First-principles data

PBEsol run on SnRuGe [F-43m] finished: C44 = 9.59 GPa, Drude ħω_p (rms average over x, y and z) = 5.319 eV, ρ0λ averaged over transport directions = 9.140 10⁻¹⁶ Ω m², νH = 0.454, isotropic aggregate VP = 4.146 km/s, polycrystalline transverse sound velocity = 1.205 km/s
PET-OMat-S (machine-learned potential) run on W2IrRu [P4/mmm] finished: C44 = 187.5 GPa, νH = 0.291, isotropic aggregate VP = 5.356 km/s, polycrystalline transverse sound velocity = 2.906 km/s, θD from elastic constants = 390.6 K
MACE-MPA-0 (machine-learned potential) run on Sc3RhNi2 [P4/mmm] finished: C44 = 41.40 GPa, νH = 0.321, isotropic aggregate VP = 5.422 km/s, polycrystalline transverse sound velocity = 2.784 km/s, θD from elastic constants = 366.3 K
AM05 run on KAg3ZrSe4 [P-43m] finished: C44 = 2.12 GPa, νH = 0.426